At the PET-OMat-S (machine-learned potential) level, Rh6WTa (P4/mmm, tetragonal) shows a shear modulus (Hill average) of 148.1 GPa, a Young's modulus (Hill average) of 373.8 GPa, an elastic constant C11 of 401.2 GPa, an elastic constant C12 of 191.1 GPa, an elastic constant C13 of 191.0 GPa and an elastic constant C33 of 401.8 GPa.

According to r2SCAN, half-Heusler PdScSb has a shear modulus (Hill average) of 50.36 GPa, a Young's modulus (Hill average) of 130.8 GPa, an elastic constant C11 of 160.0 GPa, an elastic constant C12 of 82.39 GPa and an elastic constant C44 of 59.95 GPa.

According to PBE+D3(BJ), ε-InSe has a shear modulus (Hill average) of 14.48 GPa, a Young's modulus (Hill average) of 36.80 GPa, an elastic constant C11 of 61.99 GPa, an elastic constant C12 of 22.68 GPa and an elastic constant C13 of 13.19 GPa.

At the PBEsol level, pyrite-type ZnSe2 (Pa-3) shows a shear modulus (Hill average) of 30.59 GPa, a Young's modulus (Hill average) of 80.13 GPa, an elastic constant C11 of 98.11 GPa, an elastic constant C12 of 56.22 GPa and an elastic constant C44 of 39.43 GPa.